Simulation summary

| formula | symmetry | case | functional | remark | substitution energy [eV] |
|---|---|---|---|---|---|
| SrGa4O7 | C2/c | Ca substitutional on Ga (site 2 of 2), site fraction 1/8 | MS1 | doubtful: it includes the strain energy of another functional's geometry | 0.8 |
| stannite Cu2ZnSiTe4 | - | vanadium substitutional on Zn, site fraction 1/5 | r²SCAN | - | 0.9 |
| ScInGa2N4 | C2/m | Cd substitutional on Ga, site fraction 1/8 | r²SCAN | - | 2.7 |
| Ca3Pt2Ga9 | C2/m | Mg substitutional on Ca (16-fold site), site fraction 1/6 | MACE-MPA-0 (machine-learned potential) | - | 1.7 |